DFT results

formula  space group  case  method  remark  result  expt.
Heusler ScCu$_{2}$In  -  -  DFT (PBEsol)  not checked against measurements  electron-phonon coupling parameter 0.289; transport electron-phonon coupling constant λ$_{tr}$ 0.321; ω$_{ln}$ (log-averaged phonon frequency) 13.4 meV  -
AlB2-type VB2  P6/mmm  -  DFT (PBEsol)  not checked against measurements  electron-phonon coupling parameter 0.298; a-axis transport EPC constant 0.366; λ$_{tr}$ along the c axis 0.362; ω$_{ln}$ (log-averaged phonon frequency) 44.1 meV  -
Ni2Si  Pnma  -  DFT (r2SCAN)  not checked against measurements  electron-phonon coupling parameter 0.316; a-axis transport EPC constant 0.333; transport e-ph coupling strength in the b direction, λ$_{tr}$,b 0.328; λ$_{tr}$ along the c axis 0.342; ω$_{ln}$ (log-averaged phonon frequency) 17.7 meV  -
D0a MoNi$_{3}$  -  in the setting with a < b  RPBE  not checked against measurements  electron-phonon coupling parameter 0.308; a-axis transport EPC constant 0.336; transport e-ph coupling strength in the b direction, λ$_{tr}$,b 0.300; λ$_{tr}$ along the c axis 0.328; ω$_{ln}$ (log-averaged phonon frequency) 20.5 meV  -
nickel disilicide  Fm$\bar{3}$m  -  DFT (r2SCAN)  not checked against measurements  electron-phonon coupling parameter 0.275; transport electron-phonon coupling constant λ$_{tr}$ 0.313; ω$_{ln}$ (log-averaged phonon frequency) 19.9 meV  -
hexagonal close-packed elemental lead  -  -  DFT (r2SCAN)  not checked against measurements; the phonons aren't converged; the lattice has imaginary phonons at 295 K in one or more functionals  electron-phonon coupling parameter 2.08; a-axis transport EPC constant 1.86; λ$_{tr}$ along the c axis 1.96; ω$_{ln}$ (log-averaged phonon frequency) 3.98 meV  Pb (phase not stated): electron–phonon coupling constant 1.55 (empirical value)
strontium silver germanide (SrAg$_{2}$Ge$_{2}$)  I4/mmm  -  DFT (r2SCAN)  not checked against measurements  electron-phonon coupling parameter 0.359; a-axis transport EPC constant 0.349; λ$_{tr}$ along the c axis 0.326; ω$_{ln}$ (log-averaged phonon frequency) 12.3 meV  -
LiRhIn$_{2}$ intermetallic  Fm$\bar{3}$m  -  RPBE  not checked against measurements  electron-phonon coupling parameter 0.394; transport electron-phonon coupling constant λ$_{tr}$ 0.407; ω$_{ln}$ (log-averaged phonon frequency) 10.4 meV  -
Pt$_{2}$CuIn intermetallic  P4/mmm  -  r²SCAN + SOC  not checked against measurements  electron-phonon coupling parameter 0.164; a-axis transport EPC constant 0.169; λ$_{tr}$ along the c axis 0.182; ω$_{ln}$ (log-averaged phonon frequency) 11.0 meV  -
magnesium nickel germanide (MgNiGe)  Pnma  -  DFT (r2SCAN)  not checked against measurements  electron-phonon coupling parameter 0.348; a-axis transport EPC constant 0.346; transport e-ph coupling strength in the b direction, λ$_{tr}$,b 0.354; λ$_{tr}$ along the c axis 0.310; ω$_{ln}$ (log-averaged phonon frequency) 14.8 meV  -
calcium cobalt silicide (CaCo$_{2}$Si$_{2}$)  I4/mmm  -  DFT (PBEsol)  not checked against measurements  electron-phonon coupling parameter 0.178; a-axis transport EPC constant 0.183; λ$_{tr}$ along the c axis 0.190; ω$_{ln}$ (log-averaged phonon frequency) 26.7 meV  -
B2 ScPd  -  -  DFT (r2SCAN)  not checked against measurements  electron-phonon coupling parameter 0.336; transport electron-phonon coupling constant λ$_{tr}$ 0.439; ω$_{ln}$ (log-averaged phonon frequency) 11.2 meV  -